First-principles data

Crystal & Case & Method & Remark & Result \\
\hline
hydroxylated (-111) surface of monoclinic HfO$_2$ with 2.3 terminal OH/nm² and 2.3 bridging OH/nm² & band of the O-H stretch of OH bonded to Hf (one mode per cell) at the reacting site before the step O-H* + RuCp2 → O-Ru(C5H5)* + CpH, A$_{cell}$ = 1.3 nm² & r2SCAN+rVV10 & - & mean length of the stretching bonds 0.961 Å; Cartesian force constant between the bond's two atoms (along the bond) 49.8 eV/Å² \\
Q³ α-cristobalite SiO$_2$(101) surface (4.9 SiOH nm⁻²) & band of the O-H stretch of OH bonded to Si (one mode per cell) at the reacting site after the step O-SiMe3* + MoO2Cl2 → O-MoO2Cl* + SiMe3Cl (earlier: SiMe3(NMe2) binds at O-H and loses NMe2 as HNMe2), A$_{cell}$ = 1.6 nm² & PBEsol & the product may have lower forms & mean length of the stretching bonds 0.970 Å \\
adsorbate-free InP(110) & band of the Hf-P stretch of P bonded to Hf and three In (mixed with the symmetric Hf-Cl stretch of Cl bonded to Hf and In; motion of the slab's own bonds; one mode per cell) at the reacting site after the step HfCl4 → HfCl3* + Cl*, A$_{cell}$ = 1.5 nm² & r2SCAN+rVV10 & the product may have lower forms & mean length of the stretching bonds 2.480 Å \\
bare (111)-oriented Al & band of the Al-Mo stretch of Mo bonded to four Al, two Cl and O (mixed with the motion of the slab's own bonds; one mode per cell) at the reacting site after the step MoO2Cl2 → MoOCl2* + O*, A$_{cell}$ = 1.1 nm² & r2SCAN+rVV10 & the product may have lower forms & mean length of the stretching bonds 2.630 Å; Cartesian force constant between the bond's two atoms (along the bond) 4.2 eV/Å² \\
amorphous Si$_3$N$_4$ with 4.3 NH$_2$/nm² and 4.3 NH/nm² & band of the symmetric N-H stretch of NH2 bonded to Si (2 modes per cell) at the reacting site before the step N-H* + Hf(NMe2)4 → N-Hf(NMe2)3* + HNMe2, A$_{cell}$ = 1.2 nm² & r2SCAN+rVV10 & one small patch, and a learned potential made the glass & mean length of the stretching bonds 1.013 Å; Cartesian force constant between the bond's two atoms (along the bond) 41.5 eV/Å² \\
bare (110)-oriented Mo & band of the C-H stretch of CH3 bonded to Al and Mo (the higher in wavenumber of 2 such; one mode per cell) at the reacting site after the step AlHMe2 → AlMe2* + H*, A$_{cell}$ = 1.1 nm² & rev-vdW-DF2 & the product may have lower forms & mean length of the stretching bonds 1.104 Å \\
otherwise H-terminated Si(110) & band of the Si-Si stretch of SiH2 bonded to two Si (mixed with the Si-Si stretch of SiH3 bonded to Si; one mode per cell) at the reacting site before the step Si2H5* → SiH* + SiH4(g) (at two bonded surface atoms (Si-Si2H5 and Si-H)), A$_{cell}$ = 1.3 nm² & r2SCAN+rVV10 & - & mean length of the stretching bonds 2.353 Å; Cartesian force constant between the bond's two atoms (along the bond) 8.2 eV/Å² \\
O/Ru(0001) at θ = 1/4 ML, hcp hollow sites, (2×2) & band of the C-H stretch of CH3 bonded to N (the 4th highest in wavenumber of 4 such; one mode per cell) at the reacting site after the step Hf(NMe2)4 → Hf(NMe2)3* + NMe2*, A$_{cell}$ = 1.0 nm² & rev-vdW-DF2 & the product may have lower forms & mean length of the stretching bonds 1.129 Å \\
hydroxylated alpha-Al$_2$O$_3$ (0001) carrying 15.3 × 10¹⁴ bridging OH/cm² & band of the C-C stretch of CH bonded to two C and Ru (mixed with the bend of CH bonded to two C and Ru; scissor of CH2 bonded to two C; one mode per cell) at the reacting site after the step Ru(chd)(CO)3 → Ru(chd)(CO)2* + CO (chd = 1,3-cyclohexadiene), A$_{cell}$ = 1.4 nm² & r2SCAN+rVV10 & the product may have lower forms & mean length of the stretching bonds 1.414 Å; Cartesian force constant between the bond's two atoms (along the bond) 30.7 eV/Å²; share of the named motion in the band 41 % \\
adsorbate-free InAs(110) & band of the antisymmetric C-H stretch of CH3 bonded to N (2 modes per cell) at the reacting site after the step SiMe3(NMe2) → SiMe3* + NMe2*, A$_{cell}$ = 1.6 nm² & r2SCAN+rVV10 & the product may have lower forms & mean length of the stretching bonds 1.096 Å; Cartesian force constant between the bond's two atoms (along the bond) 28.6 eV/Å² \\
adsorbate-free GaN(10-10) & band of the antisymmetric C-H stretch of CH3 bonded to N (4 modes per cell) at the reacting site after the step SiMe3(NMe2) → SiMe3* + NMe2*, A$_{cell}$ = 1.0 nm² & PBEsol & the product may have lower forms & mean length of the stretching bonds 1.112 Å \\
a-InGaZnO$_4$ (6.9 OH/nm²) & band of the O-H stretch of weakly hydrogen-bonded OH bonded to Ga (one mode per cell) at the reacting site before the step O-H* + HfCl4 → O-HfCl3* + HCl, A$_{cell}$ = 1.2 nm² & PBEsol & one small patch, and a learned potential made the glass & mean length of the stretching bonds 0.985 Å \\
hydroxylated h-La$_2$O$_3$(0001) (10.0 OH nm⁻²) & band of the O-H stretch of weakly hydrogen-bonded OH bonded to Hf and two La (one mode per cell) at the reacting site before the step O-H* + O-HfCl3* → (O)2HfCl2* + HCl (earlier: HfCl4 binds at O-H and loses Cl as HCl), A$_{cell}$ = 1.2 nm² & rev-vdW-DF2 & one of several forms of this termination & mean length of the stretching bonds 0.980 Å \\
adsorbate-free AlN(10-10) & band of the symmetric N-C stretch of CH3 bonded to N (the higher in wavenumber of 2 such; 3 modes per cell) at the reacting site after the step Hf(NMe2)4 → Hf(NMe2)3* + NMe2*, A$_{cell}$ = 0.9 nm² & PBEsol & the product may have lower forms & mean length of the stretching bonds 1.452 Å \\
bare TiN(100) & band of the antisymmetric Si-C stretch of CH3 bonded to Si (mixed with the rock of CH3 bonded to Si; the lower in wavenumber of 2 such; 2 modes per cell) at the reacting site after the step SiMe3Cl → SiMe3* + Cl*, 1.2 nm² cell & r2SCAN+rVV10 & the product may have lower forms & mean length of the stretching bonds 1.881 Å; Cartesian force constant between the bond's two atoms (along the bond) 13.3 eV/Å²; share of the named motion in the band 54 % \\